First-principles data

Formula & Symmetry & Theory & Result \\
\hline
cubic In5Mg3Pd4 & P-43m, no. 215 & PET-OMat-S (machine-learned potential) & incompressibility 66 GPa \\
rhombohedral AsKLiNa & R3m, no. 160 & DFT (LDA) & average volume per atom 26 Å3/atom \\
tetragonal Al2Co2MoNi & I4mm, no. 107 & SevenNet-l3i5 (machine-learned potential) & average volume per atom 12 Å3/atom \\
orthorhombic Nb2PtSi2 & Immm, no. 71 & SCAN & near-Fermi-level density of states (DOS, window half-width ≈ 0.2 eV) 0.324 states/eV per atom \\